Computed values

When NiFe in P4/nmm (started as P4/nmm) is calculated with GGA-PBE, the unit-cell parameter a is 2.487 Å, the lattice parameter c is 7.299 Å, the density is 8.429 g/cc, the mean NN distance is 2.487 Å and the shortest interatomic distance involving Ni is 2.487 Å. Experiment gives NiFe (tetrataenite, P4/mmm) a density of 8.28 g/cm³.
We ran r2SCAN meta-GGA on MgZnSi₂As₄ in No. 82 and found that its unit-cell parameter a is 5.741 Å, its lattice parameter c is 10.89 Å, its density is 4.121 g/cc, its mean NN distance is 2.403 Å, its smallest first-neighbour distance of silicon is 2.359 Å and its longest Si bond length in the first coordination shell is 2.371 Å.
When Dy₄Fe₃C₅ in No. 12 is calculated with GGA-PBE, the unit-cell parameter a is 11.17 Å, the unit-cell parameter b is 3.726 Å, the lattice parameter c is 9.483 Å and the conventional unit cell angle β is 114.6 deg.
We ran DFT-LDA on Y₆ScInN₈ in No. 12 (-1.2% uniaxial strain along [001]) and found that its unit-cell parameter a is 21.95 Å, its unit-cell parameter b is 3.378 Å, its lattice parameter c is 5.773 Å, its density is 6.276 g/cc, its mean NN distance is 2.345 Å and its smallest first-neighbour distance of nitrogen is 2.287 Å.
When monoclinic indium monoselenide is calculated with PBE+D3(BJ), the unit-cell parameter a is 11.88 Å, the unit-cell parameter b is 4.138 Å, the lattice parameter c is 4.505 Å, the density is 6.214 g/cc, the mean NN distance is 2.688 Å and the conventional unit cell angle β is 110.8 deg. In experiments on InSe (phase not stated), the density is 5.55 g/cm³.
We ran GGA-PBEsol on Zr4C3N in R-3m (-1.5% biaxial strain in the (0001) plane) and found that its unit-cell parameter a is 3.236 Å, its lattice parameter c is 32.40 Å, its density is 7.035 g/cc, its mean NN distance is 2.284 Å, its smallest first-neighbour distance of carbon is 2.263 Å and its longest C bond length in the first coordination shell is 2.341 Å.
We ran GGA-PBEsol on PbZn₄Se₅ in No. 139 (at 4 GPa) and found that its unit-cell parameter a is 3.844 Å, its lattice parameter c is 26.49 Å, its density is 7.327 g/cc, its mean NN distance is 2.561 Å, its smallest first-neighbour distance of selenium is 2.513 Å and its longest Se bond length in the first coordination shell is 2.855 Å.
We ran PBE+D3(BJ) on TaWSSe₃ in No. 156 (+1.5% biaxial strain in the (0001) plane) and found that its unit-cell parameter a is 3.368 Å, its lattice parameter c is 12.49 Å, its density is 8.572 g/cc, its mean NN distance is 2.534 Å, its smallest first-neighbour distance of tungsten is 2.446 Å and its longest W bond length in the first coordination shell is 2.563 Å.